Calculated properties

Calculations on rhombohedral Li2CoMn3O8 (space group R3m) (-0.5% equibiaxial strain in (0001)) with SevenNet-0 (machine-learned potential) yield a strain energy per atom of 0.372 meV per atom and a direction-averaged in-plane stress σip (positive for tension) of -1.173 GPa.